SiO$_2$-covered Si(001), Si atom (bonded to 1 O at 1.68 Å and 3 Si at 2.34 to 2.35 Å; 2.0 Å from the defect's centre; 0.7 Å into the Si from the interface) at a regular Si-Si bond with added H (charge +1; 0.1 Å into the Si from the interface) in a stack
functional: r2SCAN ΔSCF on HSE06 geometries
remark: atoms' shifts narrowly missed their lab check; one small model of the interface; the passivant doesn't stay bonded at the defect; the named bond stays whole, and another breaks; the frozen core made Si's shifts 12% too large in test molecules
Si 2p core-level shift relative to the mean binding energy inside defect-free Si: 1.44 eV

nitrided SiO$_2$/4H-SiC(11-20), Si atom (bonded to 1 N at 1.75 Å and 3 C at 1.85 to 1.96 Å; 3.0 Å from the defect's centre; 2.2 Å into the 4H-SiC from the interface) at interstitial H (charge +1; 4.8 Å into the 4H-SiC from the interface) in a stack
functional: r2SCAN ΔSCF on HSE06 geometries
remark: atoms' shifts narrowly missed their lab check; one small model of the interface; the frozen core made Si's shifts 12% too large in test molecules
Si 2p binding energy shift with respect to the same atom without the defect: 1.11 eV

monoclinic-phase (001) HfO$_2$ on top of a-SiO$_2$, Si atom (bonded to 5 O at 1.65 to 1.83 Å; 2.3 Å from the defect's centre; 1.1 Å into the amorphous SiO2 from the interface) at interstitial H (charge +1; 1.5 Å into the amorphous SiO2 from the interface) in a stack
functional: PBEsol ΔSCF on HSE06 geometries
remark: atoms' shifts narrowly missed their lab check; one small model of the interface; the frozen core made Si's shifts 12% too large in test molecules
Si 2p binding energy shift with respect to the same atom without the defect: 1.16 eV
initial-state term of ΔE$_B$(Si 2p) relative to the same atom in the defect-free model: 1.24 eV
Si 2p ΔBE, final-state part (with defect minus without, same atom): -0.08 eV